gas-phase ligand exchange SiH2Cl2 + Al(N(CH3)2)3 → SiH2ClN(CH3)2 + Al(N(CH3)2)2Cl by ωB97X-D3(BJ) → d(Si-Cl) for the reacting bond of reactant 1 2.04 Å, MBO of the reacting Si–Cl bond in reactant 1 1.18, Hirshfeld charge q_Si in reactant 1 0.35 e, separation between the Al and N atoms of the second reactant's reacting bond 1.78 Å, second-reactant Mayer bond order for the Al–N bond that undergoes reaction 1.11, aluminum partial charge in reactant 2 (Hirshfeld scheme) 0.58 e
interstitial H in a stack of amorphous ZrO2 between TiN(001) electrodes with 5.2 more O per nm², 2.0 Å from the electrode's outer plane at interface 1, 8.6×10¹³ per cm² by LAK (remark: one site in one model) → number of electrons transferred from the defect to the electrode (Bader) 0.35, Bader partial charge of H 0.59 e
Mg2Ir5GaB2 (space group P4/mbm), after r2SCAN structural relaxation by HSE06 + Boltzmann transport with a constant mean free path (remark: not checked against measurements) → [ρ(B) − ρ(0)]/ρ(0) (orbital, B ⊥ J, mean of three axes, Bλ = 100 T nm) 3.3 %, [ρ(B) − ρ(0)]/ρ(0) (orbital, B ⊥ J, mean of three axes, Bλ = 1000 T nm) 71 %, longitudinal Lorentz-force magnetoresistance Δρ/ρ0 (three-axis mean, B × mean free path = 100 T nm) 2.0 %, longitudinal Lorentz-force magnetoresistance Δρ/ρ0 (three-axis mean, B × mean free path = 1000 T nm) 36 %
a-Ga-Zn-O (Ga:Zn = 5:1) containing an H_i defect by HISS (remark: a learned potential made the glass; not checked against measurements) → site-to-site standard deviation of the minimum single-hop proton migration barrier to another O, q = +1 0.28 eV, std. dev. of the lowest single-hop energy barrier over sites, H migration among metal sites, charge state -1 0.37 eV, std. dev. over sites of the lowest single-hop barrier, H from metal to hydroxyl, charge -1 0.37 eV
antipolar orthorhombic (Pbca) ZrO2 with Lu on 6.25% of the cation sites and compensating vacancies on 1.56% of the O sites, stress-free, one quasi-random Zr30Lu2O63 cell by r²SCAN+rVV10 → effective coordination number of Lu 6.4, d_mean(Lu), bond length 2.218 Å, effective coordination number of Zr 6.7, d_mean(Zr), bond length 2.147 Å, effective coordination number of O 3.4, d_mean(O), bond length 2.148 Å
non-crystalline InGaZnO4 formed by cooling at 3 kelvin per picosecond, O atom (neighbours Ga at 1.80 Å (which has 4 O), Zn at 1.91 Å (4 O), In at 2.21 Å (5 O); 3.5 Å from the defect) at an O vacancy holding one H (charge -1; as H on metal; the missing O was bonded to 2 In and 1 Ga; nearest metals Ga at 1.5 Å, In at 1.8 Å, In at 2.3 Å, Zn at 3.1 Å and Zn at 3.2 Å) by DFT-r2SCAN (remark: not checked against measurements; a learned potential made the glass; it may ionize in a larger cell; metals trap two of the electrons, and in HSE06 such forms are almost never as stable as charge +1; without the cell's charged background, about 0.2 eV higher per unit of positive charge; with the core hole its sign may differ) → initial-state O 1s binding energy relative to the average for oxygen in the defect-free film -0.19 eV, initial-state O 1s core-level shift (CLS) from the same atom's binding energy in the pristine structure -0.56 eV
clean (0001) surface of cobalt, O atom (bonded to O, and to Co of the surface) of intact adsorbed O2, areal coverage of 1.19 per square nanometer by RPBE ΔSCF on r²SCAN+rVV10 geometries (remark: not checked against measurements; at best metastable, as a reacted form is lower) → EB(O 1s) + Φ(adsorbate-free surface) − EB(O 1s of O bonded to 2 H in gas-phase H2O) -5.09 eV
clean m-ZrO2(-111), O atom (in HO2; bonded to H and O, and to Zr of the surface) of reacted H2O2 (split into HO2 (on Zr) and H (on O)), areal coverage of 0.75 per square nanometer by r²SCAN on r²SCAN+rVV10 geometries (remark: other products may be lower; less sure, as electrons probably drifted into a level that the hole pulls down) → net Bader charge of the core-ionized oxygen atom, core-hole charge included -0.52 e, gain in QTAIM electron population of the adsorbate due to the core hole (exaggerates the charge transfer) 0.40
clean (100) surface of TiN, reaction [CH3O]* + Ru(dmbd)(CO)3 → [CH3O]Ru(dmbd)(CO)2* + CO (Ru(dmbd)(CO)3 = tricarbonyl(2,3-dimethylbutadiene)ruthenium) at a full inhibitor layer of trimethoxy(propyl)silane (bound by Si(nPr)(OMe)3 → SiC5H13O2* + CH3O*; 1.7 per nm²), cell footprint 1.78 nm², gas pressure set to 10 Pa by transition-state theory on rev-vdW-DF2//r²SCAN+rVV10 (remark: not checked against measurements; with estimated vibrations) → log10 of the reverse rate constant in s⁻¹ at 250 °C 4.7, log10 of the probability of reaction per gas-surface collision at 250 °C -27.6
amorphous SiO2 with 4.1 F/nm², ligand transfer F* + Si(CH3)4 → CH3* + SiF(CH3)3, which hands CH3 to a top Si atom (originally bonded to 3 O and 1 F), in-plane supercell area: 1.45 nm2 by RPBE//r²SCAN+rVV10 (remark: r2SCAN+rVV10 missed its lab check on barriers; one patch of a glass that a learned potential made) → activation barrier relative to the adsorbed state 2.57 eV, ETS − E_separated reactants 3.04 eV, Ea,rev (from the adsorbed products) 1.63 eV, overall activation energy with desorption included, taken as the largest climb from any state to a later one 3.04 eV
decomposition of surface-bound CH2C to surface-bound CHC and hydrogen adatom on Ir(211) by RPBE//rev-vdW-DF2 → intrinsic activation energy of the surface step, from the adsorbed reactant 0.50 eV
the gas-phase dissociative electron attachment e⁻ + Ta(NtBu)H2 → TaH2 + NtBu⁻ by PBE0-D3(BJ)//ωB97X-D3(BJ) (remark: not checked against measurements; a ground state's spin is unsure) → thermochemical onset at 0 K 6.03 eV
bare platinum(111), MoCl5 adsorbed on a full inhibitor layer of aniline (bound by aniline → aniline*; 1.8 per nm²), 1.67 nm² periodic slab model by optB88-vdW//r²SCAN+rVV10 (remark: not checked against measurements) → molecular ΔE_ads (negative for binding) -2.27 eV
the reaction MoO2F2* + SiH3* → MoO2F* + SiH3F* on Mo(110) by r²SCAN+rVV10//rev-vdW-DF2 (remark: this method puts whole depositions too far uphill) → reaction energy with each species adsorbed separately -0.53 eV
elementary step HCl* + O* → OH* + Cl* on NbSi2(10-12) with Si termination by r²SCAN+rVV10//rev-vdW-DF2 (remark: not checked against measurements; the surface itself rearranges) → reaction energy with each species adsorbed separately -1.23 eV
single CH4 molecule on freestanding graphene with a pore formed by removing one six-carbon ring and capping each of the 6 edge atoms with one H by RPBE-D3(0) on r²SCAN+rVV10 geometries (remark: r2SCAN+rVV10 missed its lab check on the few such cases measured) → energy of physisorption (negative if energetically favourable) -0.186 eV
the gas-phase dissociative ionization e⁻ + SiH(NEt2) → Si(NEt2) + H⁺ + 2 e⁻ by r²SCAN-D4//ωB97X-D3(BJ) (remark: not checked against measurements) → thermochemical onset at 0 K 16.67 eV
amorphous In-Ga-Zn oxide (In:Ga:Zn = 10:1:1), In atom (bonded to 6 O at 2.09 to 2.26 Å), defect-free, quenched sample 2 by DFT-r2SCAN (remark: such values missed their lab check, which had only other elements; a learned potential made the glass) → ¹¹⁵In nuclear quadrupole coupling constant (C_Q) 194 MHz, asymmetry parameter η of the electric field gradient tensor 0.47
gaseous WCl4Br⁻, triplet, anion of: bromotetrachlorotungsten by ωB97X-D3(BJ) → max. Hirshfeld spin on any one Cl atom 0.12, integrated spin density on the Br atom (Hirshfeld partitioning) 0.12
single Ir atom adsorbed at an A-type, square-microfaceted step of Cu(111) by RPBE (remark: the adatom is metastable, as it's lower once it enters or rearranges the surface) → step-foot site energy referenced to the terrace -1.090 eV
amorphous Al3O3N, reaction Al-O + H2O → Al-OH + H-O of one molecule with one Al-O bond, at one 1.79 Å bond picked as typical, with the attacked Al bonded to 2 O and 2 N, and the leaving O to 3 Al at angles of 89° and 131° to the bond by PBE0-D3(BJ) on r²SCAN+rVV10 geometries (remark: barely checked against measurements; a learned potential made the glass; probably about 0.2 eV too low, to judge by coupled cluster on molecules; the search is unsure in glasses with a metal; the attacked bond doesn't fully break) → energy of the transition state with respect to the separated reactants (free molecule and glass) 1.72 eV
HF2⁻-induced rupture of the Si–C bond of Si(OH)3-CH2CH2SiH3 (a molecular model of SiC or SiCO) in aqueous media, 3 further explicit waters, etchant at 1 mol/L, an alternative to the lowest path found, dissociative path by r²SCAN-D4/SMD//B3LYP-D4 (remark: this method missed its lab check; the vibrations don't confirm a saddle) → activation free energy at 25 °C (largest rise from the reactants or any earlier minimum) 156.8 kJ/mol
fully strained (unrelaxed in-plane) epitaxial Ni layer on Al(111) by r²SCAN+rVV10 → biaxial misfit strain relative to the film's own fcc (111) plane (tensile positive) 15.1 %
single layer of NbOI2-type NbOCl2, in a form with the cell's two metals shifted opposite ways, on the polar form's lattice by DFT-PBEsol (remark: not checked against measurements) → E_tot − E_tot(polar) 8.91 meV per 8-atom cell
180° domain wall parallel to (11-20) in Ga0.683Sc0.317N (wurtzite, P6_3mc), armchair inversion domain boundary, single random configuration of 240 sites by HSE06 on r²SCAN+rVV10 geometries (remark: not checked against measurements) → wall energy 250 mJ/m², mean Eb for domain wall motion by one step, wall kept flat 181 mJ/m²
bare (010) surface of NiSi (space group Pnma, b < a and b < c), surface Ni atom (bonded to H and 4 Si; 0.1 Å above the adsorbate-free surface's top heavy atom) beside reacted SiH2I2 (split into SiH2 (on Ni and Si), I (on Ni) and I (on Si)), areal coverage of 0.89 per square nanometer by RPBE ΔSCF on r²SCAN+rVV10 geometries (remark: its lab check passed, but had no case like this; the thin slab distorts; the surface is metastable, as it has a lower form; other products may be lower) → ΔEB(Ni 2p3/2) relative to the substrate line -0.73 eV
Al3Hf (space group I4/mmm), C interstitial, Strukturbericht D0_22 by DFT-r2SCAN → point-defect relaxation volume from a 256-site supercell calculation 7.6 Å^3, separation between the defect atom and its nearest Al neighbour 2.00 Å, Bader charge on the C point-defect atom -3.04 e
EI fragmentation of gaseous Ir(NH3) to Ir⁺ (Ir(NH3) + e⁻ → Ir⁺ + NH3 + 2e⁻) by CCSD(T)//ωB97X-D3(BJ) (remark: not checked against measurements; a ground state's spin is unsure) → thermochemical onset at 0 K 9.72 eV
beta-SiC, Fe interstitial, charge-neutral, N↑ − N↓ = 2 by r²SCAN + T-matrix and Boltzmann transport (remark: this method missed its lab check; leaves out scattering by the defect's spin or reorientation; may not be converged in the phonon mesh) → lattice thermal conductivity κL (300 K, 1e17 defects/cm³) 502 W/(m·K), lattice component of the thermal conductivity at 300 K with 1 × 10¹⁸ defects per cm³ 476 W/(m·K), κL at 300 K with 1 × 10¹⁹ defects/cm³ 369 W/(m·K), κph (T = 300 K, N_def = 1 × 10²⁰ cm⁻³) 195 W/(m·K)
gaseous ZrCl2(NMe2), name: dichloro(dimethylamido)zirconium by binary-encounter-Bethe (BEB) theory on Hartree-Fock orbitals with an ωB97M-V threshold (remark: not checked against measurements; Hartree-Fock's electronic state may differ from DFT's) → rate coefficient for ionization by electron impact (Maxwell–Boltzmann distribution, k_BT_e = 2 eV) 7.4e-16 m³/s, rate coefficient for ionization by electron impact (Maxwell–Boltzmann distribution, k_BT_e = 3 eV) 4.6e-15 m³/s, rate coefficient for ionization by electron impact (Maxwell–Boltzmann distribution, k_BT_e = 5 eV) 2.6e-14 m³/s, rate coefficient for ionization by electron impact (Maxwell–Boltzmann distribution, k_BT_e = 10 eV) 1.3e-13 m³/s
hydrolysis of the Si–O bond in the SiO2 cluster model SiF3-OSi(OH)2F by H2O in aqueous solution, associative pathway in pure water, 3 extra explicit H2O by ωB97M-V/C-PCM//B3LYP-D4 (remark: this method missed its lab check) → activation free energy at 25 °C (largest rise from the reactants or any earlier minimum) 29.0 kJ/mol, log10 of the per-bond transition state theory rate in s⁻¹ at 25 °C in pure H2O 7.7
amorphous multicomponent oxide with In, Ga and Zn cations in a mole ratio of 3:1:2, O atom (bonded to 1 In, 1 Ga and 2 Zn; 3.93 Å from the defect) at an O vacancy (charge +2; the missing O was bonded to 1 In, 2 Ga and 1 Zn; nearest metals Zn at 2.0 Å, In at 2.1 Å, Ga at 2.2 Å, Ga at 2.3 Å and In at 3.7 Å) by DFT-r2SCAN (remark: not checked against measurements; a learned potential made the glass; includes a lasting rearrangement of the glass; without the cell's charged background, about 0.2 eV higher per unit of positive charge; with the core hole its sign may differ) → initial-state O 1s binding energy relative to the average for oxygen in the defect-free film 0.71 eV, initial-state O 1s core-level shift (CLS) from the same atom's binding energy in the pristine structure 0.59 eV